First-principles data

formula	case	method	remark	shortest distance from the molecule's H to the surface's Al [Å]	net Bader charge of the adsorbed molecule [e]
O-Ru(PhEt)(Et-chd·H)* on a-Al2O3 (7.2 OH per nm²), formed by reaction of Ru(PhEt)(Et-chd) with O-H*	H2 adsorbed, lateral cell area: 1.11 nm²	r²SCAN+rVV10	one patch of a glass that a learned potential made; the slab has a lower form	3.30	0.00